Calculated properties

1. aqueous cleavage of the Si-As bond of SiH2(OH)-AsH2 (a cluster model of arsenic-doped silicon) by HF2⁻, 3 further explicit waters, etchant at 1 mol/L, associative path: PBE0-D3(BJ)/SMD//B3LYP-D4 (remark: this method missed its lab check) Gibbs free energy of the reactant complex relative to the separated reactants at 25 °C 19.4 kJ/mol, Gibbs free energy of the first transition state (Si-F bond formation) relative to the separated reactants at 25 °C 47.3 kJ/mol, Gibbs free energy change for forming the intermediate adduct from the separated reactants at 25 °C 35.4 kJ/mol, Gibbs energy of the Si–As cleavage/H-transfer transition state TS2 at 25 °C relative to the reactants at infinite separation 36.0 kJ/mol, ΔG(separated reactants → product complex) at 25 °C -55.5 kJ/mol
2. Cl-passivated 2×1 Si(100) surface with each dimer atom capped by a single Cl, one impact of a neutral 25 eV H atom, incident along the normal, on a line that passes 1.91 Å from Si 1.2 Å below the top and 0.14 Å from Si 2.5 Å below the top, slab at 0 K: r2SCAN molecular dynamics (remark: not checked against measurements; the pseudopotentials make the closest collision's repulsion too low; one trajectory, not a mean) number of ruptured substrate bonds in the final configuration 0.00
3. Al(CH3CH(CH2)CH3)2(dmap) adsorbed on Al-terminated θ-CuAl2(001), dmap: 1-dimethylamino-2-propoxide: rev-vdW-DF2 shortest Al_ads–Al_surf distance 2.68 Å, d_min(O–Al), adsorbate O to surface Al 1.87 Å, d_min(N–Al), adsorbate N to surface Al 2.24 Å, maximum Al-C bond length within the adsorbate 2.02 Å, longest carbon-carbon bond length in the adsorbate 1.54 Å, r(Al–O) within the adsorbate 1.92 Å
4. amorphous In-Ga-Zn-O (In:Ga:Zn = 4:2:3), In atom (bonded to 5 O; 3.26 Å from the defect) at an O vacancy holding two H (charge +2; as one H on metal and a hydroxyl; the missing O was bonded to 4 In; nearest metals In at 2.1 Å, In at 2.3 Å, In at 2.6 Å, In at 2.6 Å and In at 3.3 Å): HSE06 on r2SCAN geometries (remark: such values missed their lab check, which had only other elements; a learned potential made the glass) C_Q (e²qQ/h) of ¹¹⁵In -131 MHz
5. gaseous aluminium triiodide (AlI3), I atom (bonded to Al; one of 3 alike), isolated molecule: r2SCAN ΔSCF on r2SCAN+rVV10 geometries (remark: its lab check passed, but lacked some of these elements) I 3d5/2 BE (vs. E_vac, one-point calibration to experiment) 626.55 eV, I 3d5/2 XPS chemical shift referenced to the I atom bonded to H in the free HI molecule -1.01 eV, initial-state contribution to the I 3d5/2 core-level shift relative to I bonded to H in gas-phase HI -0.04 eV, core-hole screening part of the I 3d5/2 CLS relative to I bonded to H in an isolated HI molecule -0.97 eV
6. BN (F-43m), Ru on B's site, charge +1, no free-carrier scattering: HSE06 (partly with r2SCAN force constants) + T-matrix and Boltzmann transport (remark: the same calculation in r2SCAN missed its lab check on dopants that give free carriers; the defect's scattering is probably a little low; from a small supercell, whose images affect the defect strongly) lattice thermal conductivity κL (300 K, 1e17 defects/cm³) 898 W/m·K, lattice component of the thermal conductivity at 300 K with 1 × 10¹⁸ defects per cm³ 861 W/m·K, lattice thermal conductivity (LTC) with 1 × 10^19 defects/cm^3 at T = 300 K 722 W/m·K, 300 K lattice thermal conductivity at a defect density of 1E20 cm-3 364 W/m·K, phonon thermal conductivity at 300 K and a defect density of 1 × 10²¹ cm⁻³ 95.2 W/m·K
7. surface step CCCH2O* + O* → CCCHO* + OH* on the (111) face of copper: RPBE//rev-vdW-DF2 (remark: not checked against measurements) reaction energy with each species adsorbed separately -0.46 eV
8. slab model of the monoclinic HfO2 (-111) surface (P21/c, free-standing, 3 cation layers), bare: r2SCAN+rVV10 (remark: not checked against measurements) ECN of cation layer 1 from each surface, averaged over the two sides 5.8, ECN of cation layer 2 from each surface, averaged over the two sides 6.8